First-principles data

[r2SCAN] monoclinic Pt2BaSb2 (C2/m): electron occupation of the 5p subshell per antimony atom = 3.6, centre of gravity of the occupied Sb 5p states with respect to the Fermi energy = -3.68 eV
[r2SCAN+rVV10] cubic AgYbFr2Cl6 (Fm-3m): electron occupation of the 4d subshell per silver atom = 9.8, normalized first moment of the occupied Ag 4d projected density of states about the VBM = -1.76 eV, electron occupation of the 5d subshell per ytterbium atom = 1.9, electron occupation of the 4f subshell per ytterbium atom = 13.2, normalized first moment of the occupied Yb 4f projected density of states about the VBM = -1.66 eV, electron occupation of the 3p subshell per chlorine atom = 5.6
[r2SCAN+rVV10] triclinic C17H12ClNO (P-1): electron occupation of the 2p subshell per nitrogen atom = 3.7, normalized first moment of the occupied N 2p projected density of states about the VBM = -6.39 eV, electron occupation of the 3p subshell per chlorine atom = 5.1, normalized first moment of the occupied Cl 3p projected density of states about the VBM = -3.60 eV
[r2SCAN+rVV10] monoclinic Ce2SrRb3S6 (C2/m): electron occupation of the 4p subshell per rubidium atom = 6.0, centre of gravity of the occupied Rb 4p states with respect to the Fermi energy = -11.08 eV, electron occupation of the 5d subshell per cerium atom = 2.0, electron occupation of the 4f subshell per cerium atom = 1.1, centre of gravity of the occupied Ce 4f states with respect to the Fermi energy = -0.85 eV, electron occupation of the 3p subshell per sulfur atom = 4.9
[r2SCAN] Zr4PtZn3 (Pmm2): electron occupation of the 4d subshell per zirconium atom = 3.3, centre of gravity of the occupied Zr 4d states with respect to the Fermi energy = -1.73 eV, electron occupation of the 5d subshell per platinum atom = 8.9, centre of gravity of the occupied Pt 5d states with respect to the Fermi energy = -4.19 eV, electron occupation of the 3d subshell per zinc atom = 9.9, centre of gravity of the occupied Zn 3d states with respect to the Fermi energy = -7.25 eV
[r2SCAN] orthorhombic Sn5Co3Y2 (Cmc2_1): electron occupation of the 5p subshell per tin atom = 2.8, centre of gravity of the occupied Sn 5p states with respect to the Fermi energy = -3.18 eV
[r2SCAN] tetragonal AlZn3Sr2Si4 (P-4m2): electron occupation of the 3d subshell per zinc atom = 9.9, centre of gravity of the occupied Zn 3d states with respect to the Fermi energy = -8.05 eV, electron occupation of the 3p subshell per aluminum atom = 2.2, centre of gravity of the occupied Al 3p states with respect to the Fermi energy = -4.96 eV, electron occupation of the 3p subshell per silicon atom = 3.6, centre of gravity of the occupied Si 3p states with respect to the Fermi energy = -3.29 eV
[r2SCAN] monoclinic Pt2PdGe4 (C2/m): electron occupation of the 4d subshell per palladium atom = 9.2, centre of gravity of the occupied Pd 4d states with respect to the Fermi energy = -4.03 eV, electron occupation of the 5d subshell per platinum atom = 8.9, centre of gravity of the occupied Pt 5d states with respect to the Fermi energy = -4.30 eV, electron occupation of the 4s subshell per germanium atom = 1.5, centre of gravity of the occupied Ge 4s states with respect to the Fermi energy = -8.84 eV
[r2SCAN] tetragonal Ir4NiCo4 (I4/mmm): electron occupation of the 3d subshell per cobalt atom = 7.7, centre of gravity of the occupied Co 3d states with respect to the Fermi energy = -2.78 eV, electron occupation of the 3d subshell per nickel atom = 8.8, centre of gravity of the occupied Ni 3d states with respect to the Fermi energy = -2.06 eV, electron occupation of the 5d subshell per iridium atom = 7.9, centre of gravity of the occupied Ir 5d states with respect to the Fermi energy = -3.95 eV
[r2SCAN+rVV10] C20H11Br2NO2 (P-1): electron occupation of the 2p subshell per nitrogen atom = 3.5, normalized first moment of the occupied N 2p projected density of states about the VBM = -3.55 eV, electron occupation of the 4p subshell per bromine atom = 5.0, normalized first moment of the occupied Br 4p projected density of states about the VBM = -2.95 eV
[r2SCAN] Ni3CuGa2 (P-3m1): electron occupation of the 4p subshell per gallium atom = 2.6, centre of gravity of the occupied Ga 4p states with respect to the Fermi energy = -4.43 eV
[r2SCAN] ScMgPd2Al2 (P-3m1): electron occupation of the 3d subshell per scandium atom = 1.8, centre of gravity of the occupied Sc 3d states with respect to the Fermi energy = -1.97 eV, electron occupation of the 4d subshell per palladium atom = 9.4, centre of gravity of the occupied Pd 4d states with respect to the Fermi energy = -3.73 eV, electron occupation of the 3p subshell per aluminum atom = 2.5, centre of gravity of the occupied Al 3p states with respect to the Fermi energy = -2.87 eV
[r2SCAN] tetragonal SnMn4Ti5 (P4/mmm): electron occupation of the 5p subshell per tin atom = 3.1, centre of gravity of the occupied Sn 5p states with respect to the Fermi energy = -3.72 eV
[r2SCAN+rVV10] rhombohedral SnZnRb2Br6 (R-3): electron occupation of the 5p subshell per tin atom = 1.5, electron occupation of the 4p subshell per bromine atom = 5.6, normalized first moment of the occupied Br 4p projected density of states about the VBM = -2.42 eV
[r2SCAN+rVV10] monoclinic UMg2Tl2Se6 (C2/m): electron occupation of the 6s subshell per thallium atom = 1.9, normalized first moment of the occupied Tl 6s projected density of states about the VBM = -4.01 eV, electron occupation of the 6p subshell per thallium atom = 1.0, electron occupation of the 6d subshell per uranium atom = 2.9, electron occupation of the 5f subshell per uranium atom = 2.8, normalized first moment of the occupied U 5f projected density of states about the VBM = -0.91 eV
[r2SCAN] orthorhombic K2HoWO8P (Ibca): electron occupation of the 3p subshell per phosphorus atom = 1.0, normalized first moment of the occupied P 3p projected density of states about the VBM = -4.57 eV, electron occupation of the 2p subshell per oxygen atom = 4.9, normalized first moment of the occupied O 2p projected density of states about the VBM = -2.10 eV
[r2SCAN] CsRb2CdF5 (Immm): electron occupation of the 5p subshell per cesium atom = 5.9, normalized first moment of the occupied Cs 5p projected density of states about the VBM = -5.68 eV, electron occupation of the 4p subshell per rubidium atom = 6.0, normalized first moment of the occupied Rb 4p projected density of states about the VBM = -7.93 eV, electron occupation of the 4d subshell per cadmium atom = 9.9, normalized first moment of the occupied Cd 4d projected density of states about the VBM = -4.92 eV
[r2SCAN] orthorhombic SnAu2Mg (Cmcm): electron occupation of the 5d subshell per gold atom = 9.7, centre of gravity of the occupied Au 5d states with respect to the Fermi energy = -5.08 eV, electron occupation of the 5s subshell per tin atom = 1.8, centre of gravity of the occupied Sn 5s states with respect to the Fermi energy = -7.05 eV, electron occupation of the 5p subshell per tin atom = 2.8, centre of gravity of the occupied Sn 5p states with respect to the Fermi energy = -3.61 eV
[r2SCAN] monoclinic CoLa2Si2 (C2/m): electron occupation of the 5d subshell per lanthanum atom = 2.2, centre of gravity of the occupied La 5d states with respect to the Fermi energy = -2.16 eV, electron occupation of the 4f subshell per lanthanum atom = 0.2, centre of gravity of the occupied La 4f states with respect to the Fermi energy = -1.42 eV, electron occupation of the 3d subshell per cobalt atom = 7.8, centre of gravity of the occupied Co 3d states with respect to the Fermi energy = -1.97 eV
[r2SCAN+U] orthorhombic CoK2SiO4 (Pca2_1): electron occupation of the 2p subshell per oxygen atom = 5.2, normalized first moment of the occupied O 2p projected density of states about the VBM = -3.01 eV
[r2SCAN+rVV10] monoclinic Pu2ScTl3S6 (C2/m): electron occupation of the 6s subshell per thallium atom = 1.9, normalized first moment of the occupied Tl 6s projected density of states about the VBM = -4.89 eV, electron occupation of the 6p subshell per thallium atom = 0.9, electron occupation of the 3d subshell per scandium atom = 1.6, electron occupation of the 6d subshell per plutonium atom = 2.0, electron occupation of the 5f subshell per plutonium atom = 5.3
[r2SCAN] monoclinic Cd2Rb2O3 (P2_1/c): electron occupation of the 4p subshell per rubidium atom = 6.0, normalized first moment of the occupied Rb 4p projected density of states about the VBM = -10.23 eV, electron occupation of the 4d subshell per cadmium atom = 9.9, normalized first moment of the occupied Cd 4d projected density of states about the VBM = -6.78 eV, electron occupation of the 2p subshell per oxygen atom = 5.3, normalized first moment of the occupied O 2p projected density of states about the VBM = -1.32 eV
[r2SCAN] tetragonal RhMnZr2 (P4/mmm): electron occupation of the 4d subshell per zirconium atom = 3.1, centre of gravity of the occupied Zr 4d states with respect to the Fermi energy = -2.38 eV, electron occupation of the 3d subshell per manganese atom = 5.7, centre of gravity of the occupied Mn 3d states with respect to the Fermi energy = -2.35 eV, electron occupation of the 4d subshell per rhodium atom = 8.3, centre of gravity of the occupied Rh 4d states with respect to the Fermi energy = -3.20 eV
[r2SCAN+rVV10] triclinic C8H5BF3IO4 (P-1): electron occupation of the 2p subshell per carbon atom = 2.5, normalized first moment of the occupied C 2p projected density of states about the VBM = -4.58 eV, electron occupation of the 1s subshell per hydrogen atom = 0.6, normalized first moment of the occupied H 1s projected density of states about the VBM = -5.54 eV, electron occupation of the 2p subshell per boron atom = 1.3, normalized first moment of the occupied B 2p projected density of states about the VBM = -4.69 eV